Computed values

We ran DFT-PBEsol on Nb migration by the vacancy mechanism in monoclinic ZrO2 (space group P21/c) (path: the lowest for long-range travel along one line, on Zr's site, paired with a vacancy of Zr, charge -3) (remark: a rival form or path lies close; not checked against measurements) and found that its ΔVm (> 0 if the migration barrier rises under compression) is 5.5 Å^3, its strain derivative of the migration barrier for biaxial strain in the (001) plane (tensile positive) is 21 meV/% and its strain derivative of the migration barrier for uniaxial stress along [100] (tensile strain positive) is -58 meV/%.
We ran DFT-PBEsol on interstitial In diffusion in monoclinic HfO2 (space group P21/c, monoclinic) (path: the lowest for long-range travel within one plane, charge +3) (remark: a rival form or path lies close; not checked against measurements) and found that its ΔVm (> 0 if the migration barrier rises under compression) is 10.2 Å^3, its strain derivative of the migration barrier for biaxial strain in the (001) plane (tensile positive) is -45 meV/% and its strain derivative of the migration barrier for uniaxial stress along [100] (tensile strain positive) is -67 meV/%.
When interstitial Co diffusion in C (space group Fd-3m, cubic) (path: the lowest for long-range travel, charge 0) is calculated with DFT-r2SCAN (remark: a rival form or path lies close; this method missed its lab check), the ΔVm (> 0 if the migration barrier rises under compression) is -0.6 Å^3, the biaxial strain sensitivity of the activation energy for migration, (001) plane, tension positive, signed minimum over orientations is 4 meV/%, the strain derivative of the migration barrier for biaxial strain in the (001) plane (tensile positive), maximum over orientations is 62 meV/%, the smallest signed change in migration barrier per unit tensile strain over all orientations, uniaxial stress along [110] is -240 meV/% and the highest change in migration barrier per unit tensile strain over all orientations, uniaxial stress along [110] is 245 meV/%.
When diffusion of Si-site B via Si vacancies in 4H-SiC (space group P63mc, hexagonal) (path: the lowest for long-range travel within one plane, charge 0) is calculated with DFT-HSE06 (remark: a rival form or path lies close; not checked against measurements), the ΔVm (> 0 if the migration barrier rises under compression) is 14.4 Å^3.